r2SCAN meta-GGA run on CaNi4As2 in R-3m finished: Ni–As nearest-neighbor distance = 2.34 Å, Ca–As nearest-neighbor distance = 2.99 Å